DFT results

* monoclinic ZrCl4 (P2/c), at p = 3 GPa: PBE+D2 mean electron mass 1.83 electron masses
* CdSiN2 (P3m1): PET-OMAD-S (machine-learned potential) elastic constant C44 49.72 GPa, Poisson's ratio (Hill average) 0.311, longitudinal speed of sound in a polycrystal 6.487 km/s, transverse speed of sound in a polycrystal 3.395 km/s, elastic Debye temperature 493.4 K
* orthorhombic ZrHf2MoSi8 (C222): PBE volume 15.6 Å³ per atom
* La2ScAlO6 (R-3), +2% biaxial strain in the (0001) plane: PBEsol (remark: doubtful) mean electron mass 2.18 electron masses